Computed values

rev-vdW-DF2//r2SCAN+rVV10 run on bare Mo(110) surface, reaction ZnEt2 → ZnEt* + Et* (ZnEt2 = diethylzinc) at a full inhibitor layer of (dimethylamino)trimethylsilane (bound by SiMe3(NMe2) → SiC5H14N* + ½ H2; 2.0 per nm²), less one molecule per cell,, 1.54 nm² cell (remark: not checked against measurements) finished: ΔE, separated reactants → adsorbed products = -2.57 eV
RPBE//rev-vdW-DF2 run on reaction CH3CH2OH* + O* → CH3CH2O* + OH* on the Ru(0001) surface (remark: not checked against measurements) finished: ΔrE for separately adsorbed species = 0.13 eV
r2SCAN+rVV10 run on pristine Si(001)(2×1), reaction SnCl2(g) → SnCl2* (addition to dangling bonds; the Sn atom bridges the two sites) at neighbouring atoms of two dimers in one row (bare Si and bare Si), 2.36 nm² cell (remark: not checked against measurements; other bonds change too) finished: energy of reaction from isolated reactants to product = -2.36 eV
HSE06-D3(BJ)//r2SCAN+rVV10 run on amorphous SiO2 with 4.1 OH/nm², reaction O-H* + Ru(EtCp)2 → O-Ru(EtCp)* + EtCpH (Ru(EtCp)2 = bis(ethylcyclopentadienyl)ruthenium) at a full inhibitor layer of methanesulfonic acid (bound by MeSO3H + OH* → CH3SO3* + H2O; 3.4 per nm²), less one molecule per cell,, 1.45 nm² cell (remark: not checked against measurements; one patch of a glass that a learned potential made; the slab has a lower form) finished: ΔE, separated reactants → adsorbed products = 1.19 eV, reaction energy from the separated reactants to the separated products = 1.72 eV
optB88-vdW//rev-vdW-DF2 run on loss of one H atom from adsorbed CH3C(O)NCH2 to the Cu(111) surface, leaving CH3C(O)NCH* and H* (remark: not checked against measurements) finished: ΔrE for separately adsorbed species = 0.83 eV
rev-vdW-DF2 run on NH2 dissociation to NH + H on Rh(111) with 6.0 preadsorbed NH per nm², 1.01 nm² cell (remark: not checked against measurements) finished: ΔrE for separately adsorbed species = 0.05 eV
rev-vdW-DF2 run on SiF3I* → SiF3* + I* on Ni/Si-terminated NiSi(111) (remark: not checked against measurements) finished: ΔrE for separately adsorbed species = -1.52 eV
RPBE//rev-vdW-DF2 run on loss of one H atom from adsorbed CH2CNCH to the Ir(111) surface, leaving CHCNCH* and H* (remark: not checked against measurements) finished: ΔrE for separately adsorbed species = -0.17 eV
ωB97M-V//r2SCAN+rVV10 run on amorphous HfO2 with 6.7 OH/nm², reaction OH* + FC6H4NH2 → C6H5FN* + H2O, 1.19 nm² cell (remark: not checked against measurements; one patch of a glass that a learned potential made) finished: ΔE, separated reactants → adsorbed products = -0.41 eV, reaction energy from the separated reactants to the separated products = 0.50 eV, reaction energy from the separated reactants to the separated products, with the surface annealed = 0.19 eV, by-product desorption energy = 0.91 eV
rev-vdW-DF2 run on CH3NH2* → CH2NH2* + H* on Al/Rh-terminated RhAl(110) (remark: not checked against measurements) finished: ΔrE for separately adsorbed species = 0.16 eV
optB88-vdW//rev-vdW-DF2 run on surface reaction cyclo[CCHCHCHCH](ads) → cyclo[CCCHCHCH](ads) + H(ads) on CoAl(110) with mixed Al/Co termination (remark: not checked against measurements) finished: ΔrE for separately adsorbed species = -0.42 eV
r2SCAN+rVV10//rev-vdW-DF2 run on reaction Ti(CH3NCH2)(N(CH3)2)2(Cp)* → Ti(N(CH3)2)2(Cp)* + CH3NCH2* on Si-terminated C49-TiSi2(021) (axes a < c < b) (remark: this method puts whole depositions too far uphill) finished: ΔrE for separately adsorbed species = -1.00 eV